Simulation summary

According to r2SCAN meta-GGA, a two-dimensional structure of Hf3ZrSe8 (+1.5% uniaxial strain along a shortest lattice vector) has a hole effective mass (harmonic mean over directions) of 0.200 m0.